When hexagonal MoO3 (P63/mcm, hexagonal) is calculated with r2SCAN+U, the magnetic moment is 0.0 Bohr magnetons per atom.
We ran DFT-HSE06 on monoclinic KTiO(NO3)3 (P21, monoclinic) and found that its calculated bandgap energy is 4.5 eV.
When tetragonal CdZn4O5 (I-4, tetragonal) is calculated with an optimally tuned hybrid with spin-orbit coupling, the calculated bandgap energy is 2.4 eV.
When monoclinic Cd3Te2S (Cc, monoclinic) is calculated with DFT-r2SCAN, the V/N is 32 Å³/atom.